First-principles data

Task: estimate the DFT-r2SCAN result for the (11-20) surface of TaWC2 (P-6m2) (5.9 Å film).
Answer: work function φ 4.39 eV